Calculated properties

With DFT-LDA, we obtain for CdBH$_5$ (space group No. 15) (biaxially strained by -0.5% in the (001) plane) an electron band mass of 0.55 mₑ.

With SevenNet-0 (machine-learned potential), we obtain for ordered CdSe$_{0.375}$Te$_{0.625}$ (space group No. 156) a V/N of 34.0 Å^3/atom.

Calculations on ordered HgSe$_{0.5}$Te$_{0.5}$ (space group No. 115) with DFT (PBEsol) yield an energy per atom referenced to the I$\bar{4}$2m atomic arrangement of 3.915 meV/atom.

With HSE06 hybrid DFT, we obtain for TiCr$_2$S$_6$ (space group No. 12) (+1.5% [010] uniaxial strain) a calculated energy band gap of 0.00 eV.

With DFT (PBEsol), we obtain for Ti3SbO2 (space group P-3m1) (at 12 GPa) a V/N of 11.9 Å^3/atom.

Calculations on NaHg2GaS4 (space group I-42m) (+0.75% biaxial strain in the (001) plane) with HSE06 hybrid DFT yield a calculated energy band gap of 1.70 eV.

Calculations on Tl$_2$LiAlH$_6$ (space group No. 225) with DFT (PBEsol) yield a harmonic mean of the directional hole effective masses of 0.383 mₑ, a Voigt–Reuss–Hill shear modulus of 19.00 GPa, a Hill-averaged Young's modulus of 48.99 GPa, an elastic modulus C$_{11}$ of 54.48 GPa and an elastic modulus C$_{12}$ of 30.79 GPa.

With r2SCAN meta-GGA, we obtain for A15 V$_3$Ir (biaxially strained by +2.4% in the (110) plane) a ρ of 10.31 g/cm³, a mean distance to the closest neighbouring atom of 2.456 angstrom, a min. V–1NN distance of 2.380 angstrom, a d$_{max}$ from V to its first coordination shell of 2.989 angstrom and an ε$_{zz}$ (z normal to the (110) plane) of -1.839 %.

Calculations on Hf$_6$CoTe$_2$ (space group No. 189) with DFT-LDA yield an electronic density of states near the Fermi level (within about 0.2 eV) of 0.524 states/eV per atom.

With MACE-MPA-0 (machine-learned potential), we obtain for NbCo3Ti2 (space group P4/mmm) a heat of formation of -0.29 eV per atom.

With r2SCAN meta-GGA, we obtain for Mn$_6$Bi$_2$P (space group No. 189) a ρ of 8.206 g/cm³, a mean distance to the closest neighbouring atom of 2.517 angstrom, a lattice parameter along the a axis of 6.953 angstrom, a unit-cell parameter c of 3.763 angstrom and a Mn-site bond distance averaged over the first neighbor shell of 2.767 angstrom.

Calculations on MgYRh2Sn2 (space group P-3m1) with DFT (PBEsol) yield a heat of formation of -0.69 eV per atom.

Calculations on NbIr$_2$ (space group No. 63) with SevenNet-0 (machine-learned potential) (remark: doubtful: it relaxed to a cell whose proportions differ from the given one's by over 8%) yield a V/N of 15.7 Å^3/atom.

Calculations on Ir$_2$Pt$_3$Ni$_2$ (space group No. 160) with MACE-MPA-0 (machine-learned potential) yield a heat of formation of 0.02 eV per atom.

With rev-vdW-DF2, we obtain for In3GaTeSe2S (space group Cm) (Cm order with 0% unlike pairs) a V/N of 29.8 Å^3/atom.

With r2SCAN meta-GGA, we obtain for ZrTa$_3$C$_4$ (space group No. 12) (ε = +1.6% along [100], all other strain components zero) an electronic density of states near the Fermi level (within about 0.2 eV) of 0.288 states/eV per atom, an elastic strain energy of 4.953 meV/atom and a σ (uniaxial, tension positive) of 8.721 GPa.